Simulation summary

| compound | space group | case | theory | remark | result | measured |
|---|---|---|---|---|---|---|
| La2Pd2AsPO2 | P4mm | at 300 K | r²SCAN | - | median speed (heat carriers along the worst direction) 1.9 km/s; median lifetime (heat carriers along the worst direction) 20 ps | - |
| niobium indium carbide MAX phase | P6₃/mmc, No. 194 | - | r²SCAN | without LO-TO splitting | highest zone-center phonon frequency 624 cm⁻¹ | - |
| Ag2HgSiSeS3 | Cm | - | r²SCAN | - | highest mode slope 11.4 cm-1/GPa; highest mode Gruneisen parameter 1.19; least Gruneisen parameter of modes from 50 cm-1 0.4; bulk modulus 53 GPa | - |
| Cr2MoSiO6 | P1 | - | r²SCAN+U | - | rms displacement at 298 K (Si, a) 0.055 Å; rms displacement at 298 K (Si, b) 0.057 Å; rms displacement at 298 K (Si, c) 0.055 Å; rms displacement at 298 K (O, a) 0.065 Å; rms displacement at 298 K (O, b) 0.065 Å; rms displacement at 298 K (O, c) 0.068 Å | - |
| ScPtBi | F-43m | at 300 K | r²SCAN | - | lattice thermal conductivity 12 W/(m K); isotopically pure lattice thermal conductivity 12 W/(m K); lattice thermal conductivity in 100 nm grains 5.9 W/(m K); lattice thermal diffusivity 6.9 mm²/s; isochoric heat capacity 1.75 MJ/(m³ K); heat capacity weighted anharmonic linewidth percent of frequency 0.54 | - |
| La₃WO₆Cl₃ | P6₃/m, No. 176 | - | r²SCAN | - | vibrational free energy (50 K) 53 meV/atom; vibrational free energy (100 K) 51 meV/atom; vibrational free energy (200 K) 38 meV/atom; vibrational free energy (298 K) 16 meV/atom; vibrational free energy (600 K) -88 meV/atom; vibrational free energy (1000 K) -283 meV/atom | - |
| TaRuAs | F-43m | - | r²SCAN | signs depend on the cell's orientation | piezoelectric strain coefficient (d14) -4.7 pC/N | - |
| Mg3AsP | P21/m | - | r²SCAN and r²SCAN+rVV10 | - | electronic permittivity 6.35; ionic permittivity 4.59; refractive index 2.52; birefringence 0.100; reflectance below the gap 0.187; electronic polarisability 18.7 Å³ per formula unit | - |
| NaZnZr₂F₁₁ | C2/m, No. 12 | hole-type charge carriers | HSE06 with spin–orbit coupling | - | highest power factor over relaxation time (300 K) 16 ×10¹⁰ W/(m K² s); highest power factor over relaxation time (600 K) 19 ×10¹⁰ W/(m K² s); highest power factor over relaxation time (900 K) 20 ×10¹⁰ W/(m K² s) | - |
| AgBSe₂ | I-42d, No. 122 | - | r²SCAN | signs depend on the cell's orientation | second-harmonic coefficient (d14) 25.3 pm/V | - |
| BaIn₂Se₄ | I422, No. 97 | - | r²SCAN+rVV10 | - | vibrational free energy (50 K) 21 meV/atom; vibrational free energy (100 K) 14 meV/atom; vibrational free energy (200 K) -13 meV/atom; vibrational free energy (298 K) -52 meV/atom; vibrational free energy (600 K) -215 meV/atom; vibrational free energy (1000 K) -492 meV/atom | - |
| MnZrTe₃ | P2₁/m, No. 11 | at 300 kelvin | r²SCAN+rVV10 | - | lattice thermal conductivity (a) 1.2 W/(m K); lattice thermal conductivity (b) 2.2 W/(m K); lattice thermal conductivity (c) 2.0 W/(m K) | - |
| Cu₂SnO₃ | Imm2, No. 44 | hole-type charge carriers | r²SCAN with spin–orbit coupling | The undoped crystal's own electrons and holes change the coefficient by 10 μV/K or more up to 10²¹ per cm³ at 300 K, up to 10²¹ at 600 K and up to 10²¹ at 900 K, and the second set's often at heavier doping and lower temperature too. Those values, of which some even have their sign reversed, hang on the overlap, and on giving electrons and holes the same relaxation time. r2SCAN can close a real gap. HSE06 gives these bands no gap | Seebeck coefficient at 900 K (doping 1e+18 per cm³) -26 μV/K; Seebeck coefficient at 900 K (doping 1e+19 per cm³) -25 μV/K; Seebeck coefficient at 900 K (doping 1e+20 per cm³) -21 μV/K; Seebeck coefficient at 900 K (doping 1e+21 per cm³) 20 μV/K | - |
| Cu2CdSiSe2S2 | Fmm2 | electrons | r²SCAN with spin–orbit coupling | - | Seebeck coefficient at 600 K (doping 1e+18 per cm³) -368 μV/K; Seebeck coefficient at 600 K (doping 1e+19 per cm³) -183 μV/K; Seebeck coefficient at 600 K (doping 1e+20 per cm³) -66 μV/K | - |
| ZnMoO4 | P-1 | - | r²SCAN | - | electron Frohlich coupling 5.74; mean longitudinal polar phonon 53 meV | - |
| Na3MoCl6 | P-31c | - | r²SCAN+U+rVV10 and HSE06 | - | highest polar longitudinal frequency 325 cm-1 | - |
| PdCr₂O₆ | Pnnm, No. 58 | - | r²SCAN+U | - | mean on site force constant (Pd) 623 N/m; mean on site force constant (Cr) 357 N/m; mean on site force constant (O) 238 N/m | - |
| C₆H₇NS | Pc, No. 7 | - | r²SCAN+rVV10 | - | vibrational free energy (50 K) 218 meV/atom; vibrational free energy (100 K) 217 meV/atom; vibrational free energy (200 K) 212 meV/atom; vibrational free energy (298 K) 204 meV/atom; vibrational free energy (600 K) 162 meV/atom; vibrational free energy (1000 K) 71 meV/atom | - |
| AuInSnS3 | Cmcm | - | HSE06 with spin–orbit coupling | - | undoped conductivity over relaxation time (600 K) 4.3e-05 ×10¹⁸ per Ω m s; undoped conductivity over relaxation time (900 K) 0.0045 ×10¹⁸ per Ω m s | - |
| La₄Co₃MnO₁₂ | P-1, No. 2 | at 300 kelvin | r²SCAN+U | - | frequency below which heat is carried in 100 nm grains (50%) 73 cm-1; frequency below which heat is carried in 100 nm grains (90%) 360 cm-1 | - |
| Ca2ZrS4 | Pbam | - | r²SCAN | - | highest polar longitudinal frequency 368 cm-1 | - |
| Tl₃AsSe₃ (thallium arsenic selenide) | R3m, No. 160 | - | r²SCAN+rVV10 | - | theoretical band gap 0.74 eV | band gap = 1.3 eV |
| BaY₂Si₃O₁₀ | P2₁/m, No. 11 | at 300 kelvin | r²SCAN | - | frequency below which heat is carried in 100 nm grains (50%) 63 cm-1; frequency below which heat is carried in 100 nm grains (90%) 275 cm-1 | - |
| Ga₂Te₅ (digallium pentatelluride) | Cc, No. 9 | - | r²SCAN with spin–orbit coupling | The undoped crystal's own electrons and holes change the coefficient by 10 μV/K or more up to 10¹⁹ per cm³ at 900 K, and the second set's often at heavier doping and lower temperature too. Those values hang on the gap, and on giving electrons and holes the same relaxation time. r2SCAN usually makes a gap too narrow. HSE06 gives these bands a gap of 1.11 eV | undoped carriers of each sign (600 K) 3.1e+16 per cm³; undoped carriers of each sign (900 K) 1.1e+18 per cm³ | - |
| TlBSe₃ | Cc, No. 9 | - | r²SCAN | - | strongest infrared line 565 cm-1; strongest infrared line's intensity 353 km/mol; total infrared intensity 707 km/mol; highest polar longitudinal frequency 660 cm-1 | - |
| La2N2Se | C2/c | electrons | r²SCAN with spin–orbit coupling | The undoped crystal's own electrons and holes change the coefficient by 10 μV/K or more up to 10¹⁹ per cm³ at 900 K, and the second set's often at heavier doping and lower temperature too. Those values hang on the gap, and on giving electrons and holes the same relaxation time. r2SCAN usually makes a gap too narrow. HSE06 gives these bands a gap of 1.28 eV | Seebeck coefficient at 300 K (doping 1e+18 per cm³) -427 μV/K; Seebeck coefficient at 300 K (doping 1e+19 per cm³) -242 μV/K; Seebeck coefficient at 300 K (doping 1e+20 per cm³) -145 μV/K; Seebeck coefficient at 300 K (doping 1e+21 per cm³) -89 μV/K | - |
| L21 Ru₂TiGe | - | hole-type charge carriers | HSE06 with spin–orbit coupling | - | Seebeck coefficient at 300 K (doping 1e+18 per cm³) 390 μV/K; Seebeck coefficient at 300 K (doping 1e+19 per cm³) 205 μV/K; Seebeck coefficient at 300 K (doping 1e+20 per cm³) 68 μV/K | - |
| BiRhS | P2₁3, No. 198 | - | r²SCAN | - | strongest Raman line 167 cm-1; strongest Raman line percent of area 52; strongest Raman line efficiency 93000 ×10⁻⁹ per cm per sr; total Raman efficiency 180000 ×10⁻⁹ per cm per sr; mean electronic permittivity 24.54 | - |
| γ′-vanadium pentoxide | - | - | r²SCAN | - | highest polar longitudinal frequency 1079 cm-1 | - |
| LaCuHf₂N₄ | Cmcm, No. 63 | at 300 kelvin | r²SCAN | - | lattice thermal conductivity within one 100 nm grain (a) 6.1 W/(m K); lattice thermal conductivity within one 100 nm grain (b) 3.1 W/(m K); lattice thermal conductivity within one 100 nm grain (c) 2.4 W/(m K) | - |
| V3S4 | C2/m | - | r²SCAN | without LO-TO splitting | highest zone-center phonon frequency 386 cm⁻¹ | - |
| LaRuGe₃ | I4mm, No. 107 | - | r²SCAN | - | mean phonon frequency (La) 103 cm-1; mean phonon frequency (Ru) 190 cm-1; mean phonon frequency (Ge) 155 cm-1 | - |